Computed values

At the DFT-LDA level, face-centered cubic Pt ([001] axis strained by +3%, remaining dimensions unchanged) shows a density of states within about 0.2 eV of the Fermi energy of 1.803 states/eV per atom, a mean Fermi velocity ⟨v_F⟩ of 4.257 10⁵ m/s, an energy relative to the unstrained structure of 14.99 meV per atom and a uniaxial tensile stress (negative in compression) of 10.40 GPa. According to MACE-MPA-0 (machine-learned potential), monoclinic Pt2La2SbAs (space group C2/m, #12) has a bulk modulus of 88 GPa.